Computed values

With GGA-PBEsol, we obtain for GeSi3 (P-4m2) a lowest optical-branch frequency at the BZ center (negative for an imaginary mode) of 113.9 cm^-1. Calculations on InBGaAl2N5 (R3m) with PET-OMAD-S (machine-learned potential) yield a lowest optical-branch frequency at the BZ center (negative for an imaginary mode) of 63.83 cm^-1. Calculations on cubic perovskite CsCdF3 (Pm-3m) (+2.4% shear strain between [001] and [110]) with GGA-PBE yield a lowest optical-branch frequency at the BZ center (negative for an imaginary mode) of 69.15 cm^-1, an average electronic part of the relative permittivity of 2.612 and a mean long-wavelength refractive index of 1.616. With PBE+D3(BJ), we obtain for Zn3In2S6 (P3m1) a lowest optical-branch frequency at the BZ center (negative for an imaginary mode) of 29.85 cm^-1. In the lab, ZnSe (F-43m) shows an electronic permittivity of 5.75 (286 K). With RPBE+U, we obtain for wurtzite ZnSe a lowest optical-branch frequency at the BZ center (negative for an imaginary mode) of 54.18 cm^-1 and an average electronic part of the relative permittivity of 6.404. With CHGNet 0.3.0 (machine-learned potential), we obtain for NaBi (P4/mmm) (at 1.5 GPa) a lowest optical-branch frequency at the BZ center (negative for an imaginary mode) of 80.24 cm^-1. With GGA-PBEsol, we obtain for Na2SeO (P6_3mc) a lowest optical-branch frequency at the BZ center (negative for an imaginary mode) of -83.77 cm^-1. Calculations on Cr3GaO (Pm-3m) (at 10 GPa) with vdW-DF-cx yield a lowest optical-branch frequency at the BZ center (negative for an imaginary mode) of 27.21 cm^-1. Calculations on HfMoN2 (P-6m2) with GGA-PBE yield a lowest optical-branch frequency at the BZ center (negative for an imaginary mode) of 83.12 cm^-1. Calculations on Pt2Cu3 (P-3m1) with SevenNet-0 (machine-learned potential) yield a lowest optical-branch frequency at the BZ center (negative for an imaginary mode) of 74.58 cm^-1. With GGA-PBE, we obtain for InAlO3 (Cm) a lowest optical-branch frequency at the BZ center (negative for an imaginary mode) of 40.43 cm^-1, an average electronic part of the relative permittivity of 4.161 and a mean long-wavelength refractive index of 2.040. With GGA-PBEsol, we obtain for RuSi2 (Fm-3m) (on the lattice of CoSi2) a lowest optical-branch frequency at the BZ center (negative for an imaginary mode) of 389.8 cm^-1. Calculations on La2NP (R-3m) (+1% biaxial strain in the (0001) plane) with GGA-PBE yield a lowest optical-branch frequency at the BZ center (negative for an imaginary mode) of -121.8 cm^-1. Calculations on NaPb (P4/mmm) with r²SCAN yield a lowest optical-branch frequency at the BZ center (negative for an imaginary mode) of 107.9 cm^-1. With MACE-MPA-0+D3(BJ) (machine-learned potential), we obtain for Li2Bi2SO3 (Imm2) a lowest optical-branch frequency at the BZ center (negative for an imaginary mode) of -74.27 cm^-1. Calculations on SiGe (P-3m1) with PET-OMat-S (machine-learned potential) yield a lowest optical-branch frequency at the BZ center (negative for an imaginary mode) of 56.29 cm^-1. Calculations on beta-SnSe (Cmcm) (-2% biaxial strain in the (010) plane) with LDA yield a lowest optical-branch frequency at the BZ center (negative for an imaginary mode) of 31.77 cm^-1. Calculations on TiO2 (P3221) with rev-vdW-DF2 yield a lowest optical-branch frequency at the BZ center (negative for an imaginary mode) of 108.0 cm^-1. Calculations on Ag2AlGaSe4 (I-4) with PET-MAD-S 1.6 (machine-learned potential) yield a lowest optical-branch frequency at the BZ center (negative for an imaginary mode) of 32.94 cm^-1. With MACE-MPA-0 (machine-learned potential), we obtain for KAlHf2O6 (P4/mmm) a lowest optical-branch frequency at the BZ center (negative for an imaginary mode) of -313.1 cm^-1. With PET-OMAD-S (machine-learned potential), we obtain for In3GaAl2As6 (P3m1) a lowest optical-branch frequency at the BZ center (negative for an imaginary mode) of 29.88 cm^-1. Calculations on ZnSnN2 (R-3m) with GGA-PBE yield a lowest optical-branch frequency at the BZ center (negative for an imaginary mode) of 46.99 cm^-1. Calculations on KLiTa2O6 (R3) with MACE-MPA-0 (machine-learned potential) yield a lowest optical-branch frequency at the BZ center (negative for an imaginary mode) of 48.58 cm^-1. With PET-OMat-S+D3(BJ) (machine-learned potential), we obtain for Tl2Ga2SSe3 (P3m1) a lowest optical-branch frequency at the BZ center (negative for an imaginary mode) of 16.81 cm^-1.